Simulation summary

At the SevenNet-l3i5 (machine-learned potential) level, a neutral gallium antisite on the gold site (GaAu) (site 2 of 3) in lanthanum gold gallium antimonide (La2Au4Ga3Sb) (P-4m2, No. 115) (30 atoms per supercell, pure elements as reference) (remark: doubtful: it relaxed to a cell whose proportions differ from the given one's by over 8%) shows a formation enthalpy of 0.2 eV.